We ran r2SCAN on a rhombohedral Ni₂Pd₂Zn₃(101̄1) slab (R3̄m) (d_slab = 10.5 Å) and found that its average nearest-neighbour interatomic distance is 2.429 Å, its film thickness (nucleus to nucleus) is 9.872 Å and its minimum distance between any two atoms is 2.314 Å.